Calculated properties

| formula | case | theory | remark | result |
|---|---|---|---|---|
| amorphous In-Zn oxide (In:Zn = 1:2) | O atom (bonded to 2 In and 2 Zn; 3.35 Å from the defect) at an O vacancy holding one H (charge -1; as H on metal; the missing O was bonded to 4 Zn; nearest metals Zn at 1.8 Å, Zn at 1.8 Å, Zn at 2.0 Å, Zn at 2.1 Å and Zn at 2.9 Å) | r²SCAN | such values missed their lab check; a learned potential made the glass; it may ionize in a larger cell; metals trap two of the electrons, and in HSE06 such forms are almost never as stable as charge +1; the sign means little, as η is near 1 | ¹⁷O quadrupole coupling C_Q (eQV_zz/h) 2.09 MHz; electric-field-gradient (EFG) asymmetry η 0.97 |
| interstitial oxygen near the 4H-SiC(11-20)/SiO2 interface | 0.0 Å inside a-SiO2 from interface 1, Si coordination number 3 (q = +2) and 2 (q = -2) | HSE06 | one site in one model; includes a wider rearrangement of the stack; the defect moves or rebonds away from this site; its depth differs with its charge; this method missed its lab check | effective correlation energy U for defect charge q = +1 -0.65 eV; effective correlation energy U for defect charge q = 0 2.83 eV |